Simulation summary

crystal & space group & case & theory & density of states N(E) averaged over approximately E$_{F}$ ± 0.4 eV [states/eV per atom] \\
\hline
BaCaZn2Ga2 & P-3m1 & neutral Ba vacancy, 24-atom cell & PBEsol & 0.528 \\